First-principles data

- TlInF2 in C2/c: r2SCAN+rVV10 net spin moment 0.0 μB/atom
- manganese iridium nitride Mn6Ir2N in C2/m: r2SCAN net spin moment 0.9 μB/atom
- LiBaLaWO6 in P21: HSE06 net spin moment 0.0 μB/atom
- Mg2Al2SbN5 in P21: r2SCAN net spin moment 0.0 μB/atom
- scandium vanadium oxide ScVO3 in Cc: r2SCAN+U+rVV10 net spin moment 0.0 μB/atom
- iron aluminum rhodium oxide FeAlRh2O6 in P-6m2: r2SCAN+U net spin moment 0.0 μB/atom
- potassium copper fluoride KCu2F7 in Immm: r2SCAN net spin moment 0.0 μB/atom
- thorium niobium oxide Th2NbO5 in I4/m: r2SCAN net spin moment 0.0 μB/atom
- In2SnCl6 in Fm-3m: HSEsol net spin moment 0.0 μB/atom
- NpOsIr intermetallic in Imma: PBE net spin moment 1.1 μB/atom
- Cs2KBi intermetallic in P63/mmc: r2SCAN+rVV10 net spin moment 0.0 μB/atom
- ZrMoPd6 intermetallic in I41/amd: r2SCAN (remark: the magnetic order is undecided) net spin moment 0.0 μB/atom
- cesium mercury cobalt chloride Cs2HgCoCl6 in I4/mmm: r2SCAN+rVV10 net spin moment 0.0 μB/atom
- Li2MnOF3 in C2/m: r2SCAN+U (remark: the magnetic order is undecided) net spin moment 0.6 μB/atom
- cesium silver oxide Cs3Ag2O4 in Cmcm: r2SCAN net spin moment 0.0 μB/atom
- thallium vanadium fluoride Tl3VF6 in R-3m: r2SCAN+U (remark: the magnetic order is undecided) net spin moment 0.2 μB/atom